1. Pb$_4$SnSSe$_4$(11$\bar{2}$0) (space group R3m), t$_{film}$ = 6.4 Å: HSE06 calculated bandgap energy 1.00 eV
2. Co$_2$WSi$_2$ (space group I4/mmm): MACE-MPA-0 (machine-learned potential) ΔE$_f$ -0.22 eV per atom
3. Sc$_6$As$_3$PS$_2$ (space group C2/m), neutral native scandium interstitial ($\mathrm{Sc_{i}}$), 36-atom cell, μ$_i$ = μ$_i$(pure element): rev-vdW-DF2 (remark: doubtful: it includes the strain energy of another functional's geometry) ΔE$_f$ 4.13 eV
4. Cs$_2$K$_2$CdAs$_2$ (space group R$\bar{3}$m): HSE06 cell volume per atom 44.1 Å3/atom
5. BaAgSi(11$\bar{2}$0) (space group P6$_3$/mmc), t$_{film}$ = 6.6 Å: HISS average DOS within approximately ±0.2 eV of the Fermi level 0.473 states/eV per atom
6. CaIn2Ge2 (space group P-3m1): PET-OMat-S (machine-learned potential) min. optical phonon freq. at Γ (imag. as negative) 50.22 cm⁻¹
7. RhCoZnAl (space group F$\bar{4}$3m), neutral zinc antisite on the cobalt site ($\mathrm{Zn_{Co}}$), supercell of 32 atoms: HSE12 average DOS within approximately ±0.4 eV of the Fermi level 0.214 states/eV per atom
8. LaInF$_6$ (space group Fm$\bar{3}$m), neutral interstitial hydrogen ($\mathrm{H_{i}}$), supercell of 32 atoms: LDA (remark: doubtful: differences from other cells or methods may come from unequal k-meshes, smearings or other settings) maximum local spin moment 0.352 Bohr magnetons
9. NbMoS$_2$Se$_2$ (space group Imm2), sulfur-site nitrogen ($\mathrm{N_{S}}$) (next to 3 Nb), 1 in every 8 substituted: r2SCAN+D3(BJ) average DOS within approximately ±0.4 eV of the Fermi level 0.271 states/eV per atom
10. Hf$_2$Nb$_2$CN$_3$(110) (space group P2/m), t$_{film}$ = 10.7 Å: HSE06 calculated bandgap energy 0.00 eV
11. Y$_2$CoZn(110) (space group Fm$\bar{3}$m), t$_{film}$ = 9.6 Å: r2SCAN γ$_{surf}$ 1.18 J/m²
12. AcCN2F (space group P21/m): HSE06 calculated bandgap energy 4.72 eV